DFT results

When Al substituting for Sc at the asymmetric 35.4° grain boundary (1 -4 1)/(-11 -4 5) (Σ27) in L12 Al3Sc (lowest arrangement found, 1.88 antisite atoms per nm²) is calculated with RPBE (remark: not checked against measurements), the avg. segregation energy per anti-site atom (ref. substitutional site in bulk Al3Sc, negative = attractive) is -1.24 eV.

We ran PBEsol on Cl substituting for Al at the coincidence interface of Al3Sc(111) with Si-terminated 3C-SiC(111) (one solute atom per 1.16 nm², matched at 4:13 surface cells, rotated by 13.9°, SiC strained by 4.1% and 4.1%) (remark: not checked against measurements; an idealized interface, with no sites tried inside the SiC) and found that its E_seg at the most stable segregation site, relative to a substitutional site in bulk Al3Sc (negative if bound) is -1.34 eV.

We ran RPBE on P replacing Al at the coincidence interface between Al3Sc(111) and Ti(0001) (one solute atom per 0.87 nm², matched at 1:4 surface cells, rotated by 0°, Ti strained by -1.6% and -1.6%) (remark: not checked against measurements; an idealized interface, with no sites tried inside the Ti; a lower structure may exist; a lower, rearranged form isn't counted) and found that its E_seg at the most stable segregation site, relative to a substitutional site in bulk Al3Sc (negative if bound) is -0.87 eV.

When Cl replacing Sc at the coincidence interface between Al3Sc(111) and Ru(0001) (substituting on the most compressed Sc site, one solute atom per 0.87 nm², matched at 3:13 surface cells, rotated by 16.1°, Ru strained by 2.7% and 2.7%) is calculated with r²SCAN (remark: not checked against measurements; an idealized interface, with no sites tried inside the Ru), the solute binding energy relative to a substitutional site in bulk Al3Sc, negative if bound is -0.42 eV.

When Cl substituting for Al at the Al3Sc(111)/N-terminated TiN(111) coincidence interface (one solute atom per 0.87 nm², matched at 1:4 surface cells, rotated by 0°, TiN strained by -3.4% and -3.4%) is calculated with RPBE (remark: not checked against measurements; an idealized interface, with no sites tried inside the TiN), the E_seg at the most stable segregation site, relative to a substitutional site in bulk Al3Sc (negative if bound) is -0.67 eV.

When Cl_Sc at the Al3Sc(111)/α-quartz SiO2(0001) coincidence interface with O-terminated SiO2 (substituting on the most open Sc site, one solute atom per 0.87 nm², matched at 3:4 surface cells, rotated by 30°, SiO2 strained by 1.7% and 1.7%) is calculated with r²SCAN (remark: not checked against measurements; an idealized interface, with no sites tried inside the SiO2; the partner has distorted; a lower structure may exist; the solute relaxes over 1 Å off that site), the solute binding energy relative to a substitutional site in bulk Al3Sc, negative if bound is -3.24 eV.

We ran r²SCAN on S substituting for Sc at the metastable form of the coincidence interface of Al3Sc(111) with N-terminated wurtzite AlN(000-1) (substituting for Sc 1.3 Å from the interface plane, one solute atom per 1.16 nm², matched at 4:13 surface cells, rotated by 13.9°, AlN strained by 3.2% and 3.2%) (remark: not checked against measurements; an idealized interface, with no sites tried inside the AlN; the clean interface may be only metastable; the solute relaxes over 1 Å off that site) and found that its solute binding energy relative to a substitutional site in bulk Al3Sc, negative if bound is -2.84 eV.

When Si substituting for Al at the coincidence interface of Al3Sc(111) with N-terminated WC-type TaN(0001) (one solute atom per 0.87 nm², matched at 1:4 surface cells, rotated by 0°, TaN strained by -1.6% and -1.6%) is calculated with RPBE (remark: not checked against measurements; an idealized interface, with no sites tried inside the TaN), the E_seg at the most stable segregation site, relative to a substitutional site in bulk Al3Sc (negative if bound) is -0.11 eV.